MAX-phase Zr2InN
functional: LDA
density of electronic states g(E) within roughly 0.4 eV on either side of the Fermi level: 0.406 states/eV per atom

In2Ga4AlSb7 (indium gallium aluminum antimonide) (space group Imm2, No. 44), neutral vacant antimony site (next to 1 Al and 3 Ga), cell size N_atoms = 28
functional: r²SCAN+D4
calculated energy of the lowest unoccupied state relative to the highest occupied state: 0.000 eV